Computed values

Ba2SnTeS6 (Pmn21) | DFT (PBEsol) | mean electron mass 0.66 m_e